When Mn<sub>Zr</sub> in cubic zirconium carbide (1 in 16) is calculated with PBEsol, the near-Fermi-level density of states (DOS, window half-width ≈ 0.4 eV) is 0.174 states/eV per atom, the spin polarization near the Fermi level is 2.34 %, the net spin magnetisation per cell is 2.804 μB and the largest local spin magnetic moment μ<sub>spin</sub> is 2.501 μB.
We ran PBEsol on Ir substituting for Mg in akimotoite (MgSiO3) (space group R-3) (1 in 14) (remark: doubtful: differences from other cells or methods may come from unequal k-meshes, smearings or other settings) and found that its largest local spin magnetic moment μ<sub>spin</sub> is 0.648 μB.
When the (10-10) surface of YRhZn (space group P-62m) (12.2 Å film) is calculated with r2SCAN, the surface energy per unit area is 1.44 J/m².
When Zn substituting for Cu in Co7Cu (space group Fm-3m) (1 in 4) is calculated with PBEsol+DMFT, the largest screened d-shell local moment in the paramagnetic phase is 0.817 μB and the largest unscreened (instantaneous) d-shell local moment is 1.610 μB.
When tetragonal PrTeCl (100) (space group P4/nmm) (4.4 Å film) is calculated with PBEsol, the net spin moment is 0.67 Bohr magnetons per atom.
When tetragonal K<sub>2</sub>MgSnTe<sub>4</sub> (space group I-42m) is calculated with HSE06, the calculated min. direct gap is 1.903 eV.
When Ir substituting for Pt in SrPt2GaAl (space group I-4m2) (1 in 10) is calculated with HSE06, the energy of substitution is 0.93 eV.
When Hg<sub>In</sub> (4-fold site) in orthorhombic MgLa<sub>2</sub>Zn<sub>4</sub>In<sub>3</sub> (space group C222) (1 in 9) is calculated with SevenNet-l3i5 (machine-learned potential), the energy of substitution is 0.22 eV.
When the (110) surface of Ta3MnRu2 (space group P4/mmm) (4.3 Å film) is calculated with r2SCAN+rVV10, the surface energy per unit area is 2.85 J/m².
When Si<sub>P</sub> (site 3 of 4) in rhombohedral Ga<sub>2</sub>Al<sub>5</sub>P<sub>4</sub>As<sub>3</sub> (space group R3m) (1 in 16) is calculated with r2SCAN (remark: doubtful: the moment doesn't fit the electron count, so bands are partly filled on this k-mesh), the net spin magnetisation per cell is 0.556 μB and the largest local spin magnetic moment μ<sub>spin</sub> is 0.122 μB.
We ran HSE06 on a (10-10) film of Zr6CuAs2 (about 13 Å thick (on the ordered crystal's own axes), with Hf for the outermost Zr) and found that its calculated VBM–CBM gap is 0.00 eV.
We ran r2SCAN on Pt<sub>Ti</sub> in orthorhombic lanthanum titanium trioxide (1 in 8) and found that its unit-cell parameter a is 5.660 Å, its cell parameter along the b axis is 7.917 Å, its c-axis length is 5.629 Å, its ⟨d<sub>NN</sub>⟩ (dopant site, 6-fold coordination) is 2.300 Å and its relative change in mean atomic volume is 2.643 %.
When a two-dimensional structure of monoclinic HgTeSe<sub>2</sub> (space group C2/m) (1 layer) is calculated with LDA (remark: doubtful: it includes the strain energy of another functional's geometry), the enthalpy of formation is 0.12 eV atom⁻¹.
We ran r2SCAN on a neutral Zn-on-Cu antisite (next to 10 Cu and 2 Zn) in Cu7Zn (space group Fm-3m) (32-atom cell, Cu-rich) and found that its E<sub>f</sub> is 0.13 eV.
We ran vdW-DF-C09 on neutral Li<sub>i</sub> in orthorhombic Ca<sub>4</sub>Bi<sub>6</sub>O<sub>13</sub> (space group Amm2) (46-atom cell, from the pure elements) (remark: doubtful: it includes the strain energy of another functional's geometry) and found that its E<sub>f</sub> is -0.90 eV.
When a neutral I vacancy (site 1 of 2) in NaIn2BiI6 (space group R3) (30-atom cell) is calculated with PBEsol, the net spin magnetisation per cell is 1 μB and the largest local spin magnetic moment μ<sub>spin</sub> is 0.424 μB.
When Ag<sub>Pd</sub> (next to 6 Pd and 8 Sc) in tetragonal Sc<sub>4</sub>RhPd<sub>3</sub> (space group P4/mmm) (1 in 12) is calculated with PBEsol, the near-Fermi-level density of states (DOS, window half-width ≈ 0.4 eV) is 0.684 states/eV per atom.
We ran r2SCAN on the (110) surface of RhNiAl2 (space group Fm-3m) (8.3 Å film) and found that its electron work function is 4.94 eV.
When monoclinic Sc<sub>6</sub>S<sub>5</sub> (110) (space group C2/m) (15.5 Å film) is calculated with r2SCAN, the near-Fermi-level density of states (DOS, window half-width ≈ 0.2 eV) is 0.585 states/eV per atom.
When hexagonal BaSr<sub>2</sub>Au<sub>6</sub> (10-10) (space group P6/mmm) (7.1 Å film) is calculated with PET-OMat-S (machine-learned potential), the surface energy per unit area is 0.61 J/m².
We ran optB88-vdW on YNiZn11 (space group P-1) and found that its near-Fermi-level density of states (DOS, window half-width ≈ 0.4 eV) is 0.366 states/eV per atom.
We ran HSE06 on tetragonal Mn<sub>2</sub>FeCo (100) (space group I4/mmm) (6.9 Å film) and found that its net spin moment is 3.07 Bohr magnetons per atom.
When orthorhombic Mg<sub>2</sub>ZnSSe<sub>2</sub> (100) (space group Cmc2<sub>1</sub>) (6.2 Å film) is calculated with HISS+SOC (remark: doubtful: it includes the strain energy of another functional's geometry), the surface energy per unit area is 0.56 J/m².
When hexagonal Ti<sub>4</sub>AlSiC<sub>2</sub> (11-20) (space group P-6m2) (7.6 Å film) is calculated with HSE06, the calculated VBM–CBM gap is 0.00 eV.